First-principles data

Ag1 Au4 Zn8 (space group Pmm2)
functional: DFT (r2SCAN)
formation energy: -0.12 eV per atom

La5Tl3 (space group I4/mcm)
functional: DFT (r2SCAN)
formation energy: -0.48 eV per atom

F1 Sb3 Y5 (space group P63/mcm)
functional: DFT (r2SCAN)
formation energy: -1.53 eV per atom

Ag1 Pd6 Pt1 (space group Fm-3m)
functional: DFT (r2SCAN)
formation energy: -0.04 eV per atom

Be1 I4 In1 K1 (space group P21/m)
functional: r²SCAN+rVV10
formation energy: -0.91 eV per atom

Cd1 I8 Li3 Na3 (space group R-3m)
functional: r²SCAN+rVV10
formation energy: -1.27 eV per atom

Bi2 Cl9 Na3 (space group P321)
functional: r²SCAN+rVV10
formation energy: -1.55 eV per atom

Ce1 Cs4 F7 (space group C2/m)
functional: r²SCAN+U
formation energy: -3.37 eV per atom

Ga2 O7 Si2 (space group C2/m)
functional: DFT (r2SCAN)
formation energy: -2.54 eV per atom

C10H10N2 (space group Fdd2)
functional: r²SCAN+rVV10
formation energy: -0.04 eV per atom

N2 Ti1 Zr2 (space group C2/m)
functional: DFT (r2SCAN)
formation energy: -1.64 eV per atom

Ag1 Cl6 Th1 Tl1 (space group P-31c)
functional: r²SCAN+rVV10
formation energy: -1.81 eV per atom